* AlF<sub>3</sub>(ads) on Al<sub>3</sub>Ta(110) with Al termination: rev-vdW-DF2 shortest bond from adsorbate Al to surface Ta 2.75 Å, shortest bond from adsorbate Al to surface Al 2.82 Å, shortest bond from adsorbate F to surface Al 1.91 Å, longest Al-F bond length within the adsorbate 1.83 Å